First-principles data

formula; space group; theory; result
AlTi3S6; P-1; HSE; calculated band gap 0.5 eV
intermetallic Ga3Sn5; P4/mmm; r²SCAN; density 6.93 g/cm³
intermetallic Sr2In5Al3; P-4m2; r²SCAN; "absorption of a small sphere in water (400 to 700 nm) 9.7 μm²/μm³; absorption of a small sphere in water (700 to 1350 nm) 4.1 μm²/μm³"
Th3AlC3 (thorium aluminum carbide); P4/mmm; r²SCAN; volume 19 Å³ per atom
YCo4Si6; I-42m; r²SCAN; "unscreened plasma energy of free electrons 2.64 eV; least unscreened plasma energy over polarisations 1.56 eV; lowest plasmon 19.63 eV; sunlight absorbed by an opaque piece 55 %; daylight through a 10 nm film 24 %; width of hyperbolic range 0.00 eV"
Na2Pb3Cl8; C2/m; r2SCAN+rVV10; "hole mass (at 18° from a) 2.5 m_e; hole mass (along b) 8.1 m_e; hole mass (at 18° from the normal to the ab plane) 13 m_e"
Sr3Al2PuO9 (strontium aluminum plutonium oxide); P-3m1; r²SCAN; "calculated least direct gap 0.79 eV; calculated band gap with spin-orbit coupling 1.16 eV"
Mg6Ir11B6; Pmmm; r²SCAN; "unscreened plasma energy of free electrons 3.46 eV; least unscreened plasma energy over polarisations 2.53 eV; lowest plasmon 23.40 eV; sunlight absorbed by an opaque piece 50 %; daylight through a 10 nm film 28 %; width of hyperbolic range 0.00 eV"